Computed values

Hg2S3Zn (#131) by r2SCAN+rVV10 => volumetric mass density 6.64 g/cc, signed distance to the hull of all other phases (positive above) 153 meV per atom, cohesive energy of the solid 2.40 eV/atom, density of states at the Fermi level 0.01 per eV per atom
ordered ZnGaAlAs2Se0.5S0.5 (#156) by HSE06 => calculated min. direct gap 1.96 eV, volumetric mass density 4.51 g/cc, signed distance to the hull of all other phases (positive above) 27 meV per atom
BSc2 (#187) by r²SCAN => V/N 17.3 Å^3/atom
PtSe (#166) by LDA => volumetric mass density 12.12 g/cc, signed distance to the hull of all other phases (positive above) 51 meV per atom, density of states at the Fermi level 0.53 per eV per atom